[PBEsol] TiN (Fm-3m), (335) surface, unreconstructed, vicinal to N-ended (111), second lowest-energy edge termination in PBEsol at midway chemical potentials, whose least coordinated atom is Ti with 3 neighbours, with 1.3 fewer N atoms per period than the crystal and its terraces would have (remark: not checked against measurements): specific surface energy (chemical potentials midway between the pure elements' limits) = 3.28 J/m²
[r2SCAN+rVV10//rev-vdW-DF2] vanadium disilicide (P6₂22, No. 180), (101̄2)-oriented surface, outer planes as cut: Si2/Si/VSi/V at depths of 0.0/0.4/0.8/1.2 Å (remark: not checked against measurements): specific surface energy (at mid-range chemical potentials) = 2.35 J/m²
[r2SCAN on r2SCAN+rVV10 geometries] unsupported (110) nanosheet comprising 8 cationic layers of orthorhombic Pca21-HfO₂, polar axis c, 1×2 cell, bare (remark: not checked against measurements): specific surface energy (mean of both faces) = 1.82 J/m², energy with respect to the bulk monoclinic (P21/c) phase = 580.3 meV per cation, relative energy of the parent bulk polymorph, referenced to bulk monoclinic P21/c = 61.7 meV per cation, vacuum-level difference ΔE_vac between the two sides (absolute value) = 0.00 eV
[r2SCAN on r2SCAN+rVV10 geometries] freestanding (0001)-oriented α-Al₂O₃ (corundum structure, R3̄c) film 12 cation layers thick, indexed on a 4.8 × 4.8 × 13.0 Å cell, bare (remark: not checked against measurements): specific surface energy (mean of both faces) = 1.92 J/m², energy relative to the bulk α (corundum, R-3c) phase = 194.7 meV per cation, vacuum-level difference ΔE_vac between the two sides (absolute value) = 0.00 eV
[LDA on r2SCAN+rVV10 geometries] a free-standing (010) film of 8 cation layers cut from polar orthorhombic (Pca21) ZrO2, polar axis c, with 2 × (O replaced by 2 F) on each face per 27 Å² cell (remark: not checked against measurements): specific surface energy (mean of both faces, relative to the crystal and free HF and H2O at 0 K) = -1.14 J/m², energy with respect to the bulk monoclinic (P21/c) phase and isolated HF and H₂O molecules at 0 K = -197.6 meV per cation, relative energy of the parent bulk polymorph, referenced to bulk monoclinic P21/c = 40.1 meV per cation, total-energy change per oxygen atom of the bare film replaced by 2 F, with uptake of HF and release of H₂O (exothermic if negative) = -2.564 eV, vacuum-level difference ΔE_vac between the two sides (absolute value) = 0.00 eV
[r2SCAN on r2SCAN+rVV10 geometries] substrate-free brookite-type TiO₂ film ((100) orientation, 6 cation layers), indexed on a 9.2 × 5.4 × 5.1 Å cell, at +2% biaxial strain, bare (remark: not checked against measurements): specific surface energy (mean of both faces, relative to the equally strained crystal) = 0.99 J/m², vacuum-level difference ΔE_vac between the two sides (absolute value) = 0.00 eV
[r2SCAN on r2SCAN+rVV10 geometries] unsupported (110) nanosheet comprising 8 cationic layers of orthorhombic Pca21-Hf₀.₅Zr₀.₅O₂, polar axis c, Hf and Zr in alternate planes, with 3 × (O replaced by 2 F) on each face per 37 Å² cell (remark: not checked against measurements; it may have no barrier to the lower form; only metastable): specific surface energy (mean of both faces, relative to the crystal and free HF and H2O at 0 K) = -1.10 J/m², energy with respect to the bulk monoclinic (P21/c) phase and isolated HF and H₂O molecules at 0 K = -259.5 meV per cation, total-energy change per oxygen atom of the bare film replaced by 2 F, with uptake of HF and release of H₂O (exothermic if negative) = -2.159 eV, vacuum-level difference ΔE_vac between the two sides (absolute value) = 0.00 eV
[one-shot HSE06 on r2SCAN+rVV10 orbitals and geometries] β-Ga₂O₃ film (C2/m phase, (2̄01) orientation, free-standing, 6 cation layers), indexed on a 12.2 × 3.0 × 5.8 Å cell, 2×1 cell, with 2 NH3 taken up on each face per 45 Å² cell (remark: not checked against measurements): specific surface energy (mean of both faces, relative to the crystal and free NH3 at 0 K) = 0.17 J/m², energy relative to the bulk β (C2/m) phase and free NH3 at 0 K = 40.1 meV per cation, ΔE_ads per NH₃ vs. the bare slab (exothermic if negative) = -1.084 eV
[r2SCAN+rVV10//rev-vdW-DF2] platinum dialuminide (Fm3̄m, No. 225), (331)-oriented surface, outer planes as cut: Al/Al/Pt/Al at depths of 0.0/0.7/1.0/1.4 Å (remark: not checked against measurements; the surface reconstructs far from this termination): specific surface energy (at mid-range chemical potentials) = 1.54 J/m²
[RPBE on rescaled PBEsol geometries] CoSi2, (221) surface, fluorite structure, unreconstructed, terrace ending in a whole Si-Co-Si layer, vicinal to (111), third lowest-energy edge termination in PBEsol at midway chemical potentials, whose least coordinated atom is Co with 4 neighbours, with 1 fewer Si atom per period than the crystal and its terraces would have (remark: not checked against measurements): specific surface energy (chemical potentials midway between the pure elements' limits) = 1.73 J/m²
[optB88-vdW//rev-vdW-DF2] Rh2Si (Pnma), (011) surface, outer planes as cut: Si2/Rh2/Rh2/Rh2 at depths of 0.0/0.1/1.1/1.4 Å, axes: 5.5 × 3.9 × 7.4 Å (remark: not checked against measurements): specific surface energy = 2.29 J/m²
[r2SCAN+rVV10//rev-vdW-DF2] cobalt monosilicide (P2₁3, No. 198), (201)-oriented surface, outer planes as cut: Si/Co/Co/Co at depths of 0.0/0.2/0.3/0.8 Å (remark: not checked against measurements): specific surface energy (at mid-range chemical potentials) = 2.99 J/m²